Simulation summary

* ScAgIn₂ (Fm3̄m): HSE06 bulk modulus 66 GPa